Q: What does r2SCAN+rVV10 give for the ligand transfer O* + CCl4 → O-CCl3* + Cl*, which hands Cl to a top Zn atom (originally bonded to 3 O) on bare wurtzite ZnO(10-10) (1.34 nm² cell)?
A: The interatomic Cl-Zn distance in the activated complex (bond made by the reaction) is 2.36 angstrom, the interatomic C-O distance in the activated complex (bond made by the reaction) is 3.37 angstrom, the r(C-Cl) at the TS, bond broken is 2.72 angstrom and the lower bound on the imaginary frequency of the first-order saddle point is 113 cm⁻¹.